DFT results

* Li<sub>2</sub>Mn<sub>3</sub>O<sub>6</sub> (No. 2): PBE+U lattice constant a 5.057 Å, lattice constant b 5.077 Å, lattice constant c 5.263 Å